Simulation summary

compound, space group, method, complexity factor of the electrons in HSE06, "electron mass in HSE06, in the lightest direction [mₑ]", "electron mass in HSE06, in the heaviest direction [mₑ]", "least vertical distance from the electrons' band to the next, near its edge, in HSE06 [eV]", assured complexity factor of the electrons in HSE06, assured density-of-states mass of the electrons in HSE06 [mₑ]
ZnGaPS, Pmm2, HSE06, 1, 0.19, 0.32, 2.51, 1, 0.25
cubic tin telluride, -, HSE06, 2.8, 0.14, 0.14, 0.37, 2.8, 0.27
2H-molybdenum diselenide, -, HSE06, 5.8, 0.50, 0.58, 0.62, 5.8, 1.79
rhombohedral Al2GaSi4As3, "R3m, No. 160", HSE06, 14.1, 0.25, 2.46, 0.31, 14.1, 2.13
tetragonal Be4SiAs2Se3, "I-4m2, No. 119", HSE06, 2, 0.23, 7.14, 0.36, 2, 0.54
orthorhombic ordered Cd0.6Zn0.4Te0.2Se0.8, "Imm2, No. 44", HSE06, 0.9, 0.12, 0.12, 1.85, 0.9, 0.12
rhombohedral Zn2AgLuTe4, "R3m, No. 160", HSE06, 6.2, 0.37, 2.30, 1.01, 6.2, 1.73
tetragonal SrTl2Te2, "P4/nmm, No. 129", HSE06, 3.9, 0.27, 0.34, 1.13, 3.9, 0.77
monoclinic Bi4Pb7Se13, "C2/m, No. 12", HSE06, 1.8, 0.09, 5.23, 0.16, 1.8, 0.24
Th3P4, I-43d, HSE06, 2, 0.31, 0.31, 0.00, 2, 0.48
GeSi, Pnma, HSE06, 2.7, 0.13, 0.50, 0.00, 1.9, 0.37
NaCl-type calcium telluride, -, HSE06, 4, 0.36, 0.36, 1.84, 4, 0.91
rhombohedral InAsSe3, "R3m, No. 160", HSE06, 1.2, 0.16, 0.55, 0.91, 1.2, 0.24
LiBiSe2, Fd-3m, HSE06, 1, 0.78, 0.78, 0.48, 1, 0.76